Compound	System	Method	Remark	²H C_Q [MHz]	Asymmetry parameter η of the electric field gradient tensor
a-InGaZnO₄ (low density, 5.24 g/cc)	H atom (neighbours In at 1.77 Å (which has 4 O); nearest O at 2.69 and 2.79 Å) at interstitial H (charge -1; as H on metal; nearest metals In at 1.8 Å, In at 2.9 Å, Zn at 3.3 Å, In at 3.4 Å and Zn at 3.5 Å)	r2SCAN	such values missed their lab check, which had only other elements; a learned potential made the glass; usually not the lowest form at this charge	0.050	0.13